Simulation summary

compound; symmetry; system; method; remark; defect formation energy [eV]
MnHfAs2O8; I-4m2; neutral O vacancy (3-fold site), 36-atom cell, from the pure elements; r²SCAN+rVV10; not the ground state; 2.57
tetragonal MoRu4Al3; #123; neutral Al monovacancy (V_Al) (site 2 of 3), 32-atom simulation cell, with respect to the elemental phases; optB88-vdW; doubtful: it includes the strain energy of another functional's geometry; 3.94
tetragonal ordered Sn0.1Si0.9; #82; neutral Sn monovacancy (V_Sn), 40-atom cell, Sn-rich growth conditions; HSE06; doubtful: it includes the strain energy of another functional's geometry; 4.38
hexagonal BaPtTe; #194; neutral Ba monovacancy (V_Ba), 24-atom simulation cell, with respect to the elemental phases; SevenNet-l3i5 (machine-learned potential); -; 3.29
Ga4Al4P5As3; Pmm2; neutral P interstitial, 32-atom cell, from the pure elements; r2SCAN; doubtful; 3.49
tetragonal Fr2NbSeBr5; #107; neutral Fr monovacancy (V_Fr), 36-atom simulation cell, with respect to the elemental phases; PBEsol; -; 4.38
Na2AgSbBr6; R3; neutral Ag vacancy, 40-atom cell, from the pure elements; r²SCAN+D4; doubtful: it includes the strain energy of another functional's geometry; 0.91
monoclinic ordered Sn0.125Ge0.8125Si0.0625; #8; neutral Sn self-interstitial (Sn_i), 32-atom simulation cell, with respect to the elemental phases; r2SCAN; doubtful: a label or description may not fit the structure that was computed; 3.86
monoclinic WMo2S6; #8; neutral Mo monovacancy (V_Mo), 36-atom simulation cell, with respect to the elemental phases; N12; doubtful: it includes the strain energy of another functional's geometry; 7.44
cubic Sc2CrH6; #225; neutral Li interstitial (Li_i), 36-atom simulation cell, with respect to the elemental phases; r2SCAN; -; 0.61
trigonal Zr2O; #149; neutral O monovacancy (V_O) (site 1 of 5), 36-atom cell, Zr-rich growth conditions; r²SCAN+D3(BJ); -; -0.35
rhombohedral Mg2CdHg4Te7; #160; neutral Hg monovacancy (V_Hg) (site 4 of 4), 42-atom simulation cell, with respect to the elemental phases; r²SCAN+SOC; doubtful: it includes the strain energy of another functional's geometry; 1.85
HfTi2VSi8; P1; neutral V-on-Si antisite (next to 2 Hf, 2 Si, 2 Ti and 2 V), 36-atom cell, from the pure elements; GAM; doubtful: it includes the strain energy of another functional's geometry; 1.41
tetragonal LaRuGe; #129; neutral H interstitial (H_i), 24-atom simulation cell, with respect to the elemental phases; rev-vdW-DF2; doubtful: it includes the strain energy of another functional's geometry; -0.57
monoclinic CdZn6S7; #5; neutral S monovacancy (V_S) (site 1 of 4), 28-atom simulation cell, with respect to the elemental phases; MACE-MPA-0 (machine-learned potential); -; 3.27
tetragonal BiSO; #139; neutral S monovacancy (V_S), 30-atom simulation cell, with respect to the elemental phases; LDA; doubtful: it includes the strain energy of another functional's geometry; 1.10